Calculated properties

Hg2Pb2SeTe3 [Cm], +2.4% uniaxial strain parallel to [010] by DFT-PBE => longest distance from Hg to its first shell of neighbours 2.941 Å, mean transverse strain -0.779 %
CdHg2S5Zn2 [Imm2], (010)-plane biaxial strain: +1.5% by DFT (r2SCAN) => longest distance from Hg to its first shell of neighbours 2.574 Å, strain normal to the (010) plane -1.317 %